Computed values

InSn2 (I4/mmm)
functional: r2SCAN
density of states within about 0.2 eV of the Fermi energy: 0.499 states/eV per atom

Zr2TiSe3Te3 (Cm)
functional: r2SCAN+D3(BJ)
unit-cell parameter a: 14.39 Å
b-axis lattice constant: 3.809 Å
unit-cell edge length c: 9.443 Å
theoretical density: 5.745 g/cm3
average nearest-neighbor distance ⟨dNN⟩: 2.689 Å
cell angle beta (conventional cell): 108.3 deg

Hf6MnAs2 (P31m, trigonal), neutral manganese antisite on the hafnium site (14-fold site), 27-atom cell
functional: HSEsol
density of states within about 0.4 eV of the Fermi energy: 0.432 states/eV per atom
spin polarization near the Fermi level: 2.79 %
total spin magnetic moment of the cell: 12.08 μ_B
largest atomic spin magnetic moment: 3.802 μ_B

AcOBr (P4/nmm), (100) surface, 8.5 Å film
functional: PBEsol
E_vac − E_VBM: 5.5 eV

NbMo3S8 (Cm, monoclinic), two-dimensional (2D) nanosheet, 1 layer
functional: rVV10
cleavage energy: 0.5 J/m²

γ-Ti3O5, boron on the oxygen site (site 1 of 3), 1 in 20
functional: GFN1-xTB (tight binding)
density of states within about 0.4 eV of the Fermi energy: 1.467 states/eV per atom

312 MAX phase Hf3C2Sn, neutral boron interstitial, 36-atom cell, from the pure elements
functional: PBEsol
E_form: 2.8 eV

NdTe, (001)-cut slab, about 10 Å thick, with Mn for the outermost Nd
functional: PBEsol+SOC
net magnetic moment μ: 2.2 μ_B/atom

WAs2 (C2/m, monoclinic)
functional: OFR2
density of states within about 0.4 eV of the Fermi energy: 0.406 states/eV per atom

M-type GdTaO4, gold on the tantalum site, 1 in 4
functional: BEEF-vdW
total spin magnetic moment of the cell: 28 μ_B
largest atomic spin magnetic moment: 6.757 μ_B

Ni2Cu3Al3 (P-62m, hexagonal), gallium on the aluminum site, 1 in 9
functional: LDA
density of states within about 0.4 eV of the Fermi energy: 0.295 states/eV per atom

Sc3Pt2Al (Immm, orthorhombic), (100) facet, 7.1 Å film
functional: r2SCAN
WF: 3.5 eV

MgScPt (Pnma), (001) surface, 8.3 Å film
functional: r2SCAN+SOC
WF: 3.4 eV

PbSnSSe (Pm, monoclinic), neutral vacant sulfur site (next to 1 Pb and 2 Sn), 32-atom cell
functional: HISS
calculated width of the largest electronic gap close to EF: 0.616 eV
calculated E_gap (HOMO-LUMO): 0.616 eV

RuNi5 (Pmmn), (010) surface, 7.5 Å film
functional: HSE06
remark: doubtful: it includes the strain energy of another functional's geometry
surface energy per unit area: 1.8 J/m²

LuS2 (C2/m, monoclinic)
functional: HSE06
Debye temperature derived from elastic moduli: 292.4 K

Ti4SiC2As (P-6m2, hexagonal), neutral silicon interstitial, 32-atom cell, from the pure elements
functional: PBEsol
E_form: 0.8 eV

alpha-P3N5 (C2/c, monoclinic), carbon on the nitrogen site (site 2 of 3), 1 in 20
functional: r2SCAN+D3(BJ)-ATM
ΔE_sub: 3.7 eV

MgC2 (P42/mnm, tetragonal)
functional: HSE06
calculated width of the largest electronic gap close to EF: 3.772 eV
calculated E_gap (HOMO-LUMO): 3.772 eV

YFBr2 (Immm), sheet, 3 layers
functional: HSEsol
conduction band minimum below the vacuum level: 3.5 eV

Ta4W2Mo3 (P-3m1)
functional: AM05
remark: doubtful: it includes the strain energy of another functional's geometry
E_form: -0.1 eV per atom

Nb2WMo3 (Cmmm, orthorhombic), (010) facet, 6.7 Å film
functional: r2SCAN
surface energy per unit area: 3.1 J/m²

Rh2CuGe (Fm-3m, cubic), neutral copper antisite on the germanium site, 32-atom cell, from the pure elements
functional: TPSS
remark: doubtful: it includes the strain energy of another functional's geometry
E_form: 1.8 eV

Sc3Ru2Ni (P4/mmm, tetragonal)
functional: MACE-MPA-0 (machine-learned potential)
GH: 58.01 GPa
E_Hill: 151.4 GPa
c11: 252.9 GPa
c12: 70.33 GPa
c13: 74.92 GPa
c33: 221.2 GPa